Task: estimate the DFT-r2SCAN result for a neutral C vacancy (V_C) in β-Mn-type Mo₃Al₂C (C-rich).
Answer: ΔE_f 0.76 eV

Task: estimate the DFT-r2SCAN result for a neutral Nb vacancy in GaNbO4 (P2/c) (Nb-rich).
Answer: ΔE_f 14.49 eV

Q: What does r2SCAN+U give for a neutral La vacancy in La2NiO4 (Cmce) (La-rich)?
A: The ΔE_f is 9.30 eV.

Q: What does DFT-r2SCAN give for a neutral W vacancy (V_W) in La₆WO₁₂ (No. 148) (W-rich)?
A: The ΔE_f is 15.07 eV.

Task: estimate the DFT-r2SCAN result for a neutral In vacancy (V_In) in InS (No. 58) (In-rich).
Answer: ΔE_f 3.92 eV

Q: What does r2SCAN+U give for a neutral Bi vacancy in Bi2Cr3O8 (P63mc) (site 2b at 1/3 2/3 0, Bi-rich)?
A: The ΔE_f is 3.79 eV.

Q: What does DFT-r2SCAN give for a neutral O vacancy in Mg5CdO6 (C2/m) (site 8j at 0.24 0.18 0.24, O-rich)?
A: The ΔE_f is 5.77 eV.

Q: What does DFT-r2SCAN give for a neutral Se vacancy (V_Se) in Na₂ZrSe₃ (No. 12) (site 8j at 0.24 0.18 0.27, Se-rich) (remark: may be in an excited spin state)?
A: The ΔE_f is 3.76 eV.

Q: What does DFT-r2SCAN give for a neutral Pd vacancy in MgPd5P (P4/mmm) (site 4i at 0 0.5 0.3, Pd-rich)?
A: The ΔE_f is 1.40 eV.

Q: What does DFT-r2SCAN give for a neutral O vacancy (V_O) in cubic In₂Ge₂O₇ (site 48f at 0.42 0.12 0.12, O-rich)?
A: The ΔE_f is 4.58 eV.

Task: estimate the DFT-r2SCAN result for a neutral Ru vacancy (V_Ru) in YSc₂Ru (No. 123) (Ru-rich).
Answer: ΔE_f 2.10 eV

Q: What does DFT-r2SCAN give for a neutral Ti vacancy (V_Ti) in TiW (No. 227) (Ti-rich)?
A: The ΔE_f is 2.41 eV.

Q: What does r2SCAN+rVV10 give for a neutral Bi vacancy (V_Bi) in Bi₂OS₂ (No. 129) (site 2c at 0.25 0.25 0.63, Bi-rich)?
A: The ΔE_f is 2.66 eV.

Q: What does DFT-r2SCAN give for a neutral N vacancy (V_N) in Zr₂N₂S (No. 164) (N-rich)?
A: The ΔE_f is 2.81 eV.

Task: estimate the DFT-r2SCAN result for a neutral Se vacancy (V_Se) in Cu₃AsSe₄ (No. 121) (Se-rich).
Answer: ΔE_f 1.08 eV

Task: estimate the DFT-r2SCAN result for a neutral N vacancy (V_N) in ordered Hf₀.₅Ti₀.₅N (No. 141) (N-rich).
Answer: ΔE_f 3.33 eV

Q: What does r2SCAN+U give for a neutral Ni vacancy in Ba3NiIr2O9 (P63/mmc) (Ni-rich)?
A: The ΔE_f is 2.13 eV.

Q: What does DFT-r2SCAN give for a neutral Ba vacancy (V_Ba) in BaCO₃ (No. 59) (Ba-rich)?
A: The ΔE_f is 9.62 eV.

Q: What does DFT-r2SCAN give for a neutral Nb vacancy (V_Nb) in Sr₂Nb₅O₉ (No. 123) (site 2h at 0.5 0.5 0.34, Nb-rich)?
A: The ΔE_f is 2.02 eV.

Q: What does DFT-r2SCAN give for a neutral F vacancy in AlF3 (Pm-3m) (F-rich)?
A: The ΔE_f is 7.26 eV.

Task: estimate the DFT-r2SCAN result for a neutral N vacancy (V_N) in Ti₃NiAl₂N (No. 227) (N-rich).
Answer: ΔE_f 4.75 eV

Q: What does DFT-r2SCAN give for a neutral In vacancy in InGa7O12 (P-1) (In-rich)?
A: The ΔE_f is 9.26 eV.

Q: What does DFT-r2SCAN give for a neutral Ca vacancy (V_Ca) in Ca₃Sc₂Si₃O₁₂ garnet (Ca-rich)?
A: The ΔE_f is 10.71 eV.

Task: estimate the DFT-r2SCAN result for a neutral B vacancy (V_B) in SrB₆ (No. 221) (B-rich).
Answer: ΔE_f 4.99 eV

Q: What does r2SCAN+U give for a neutral F vacancy in NiVF6 (P-1) (site 2i at 0.48 0.38 0.25, F-rich)?
A: The ΔE_f is 3.97 eV.

Q: What does DFT-r2SCAN give for a neutral Si vacancy (V_Si) in HfCo₂Si₂ (No. 139) (Si-rich)?
A: The ΔE_f is 3.50 eV.

Task: estimate the r2SCAN+rVV10 result for a neutral Cl vacancy in In(TeO3)Cl (P21/c) (Cl-rich).
Answer: ΔE_f 3.87 eV

Task: estimate the DFT-r2SCAN result for a neutral Ag vacancy (V_Ag) in wurtzite-kesterite Ag₂ZnSiS₄ (site 2a at 0.23 0.32 0.75, Ag-rich).
Answer: ΔE_f 1.13 eV

Q: What does DFT-r2SCAN give for a neutral Y vacancy (V_Y) in Mn5Si3-type Y₅Si₃ (site 4d at 1/3 2/3 0, Y-rich)?
A: The ΔE_f is 2.30 eV.

Q: What does DFT-r2SCAN give for a neutral Si vacancy (V_Si) in ZrMnSi (No. 62) (Si-rich)?
A: The ΔE_f is 3.84 eV.

Q: What does DFT-r2SCAN give for a neutral Nb vacancy in Nb2(PO4)3 (C2/c) (Nb-rich)?
A: The ΔE_f is 6.97 eV.

Task: estimate the r2SCAN+rVV10 result for a neutral Ba vacancy (V_Ba) in Ba₂SiSe₄ (No. 11) (site 2e at 0.3 0.25 0.58, Ba-rich).
Answer: ΔE_f 7.20 eV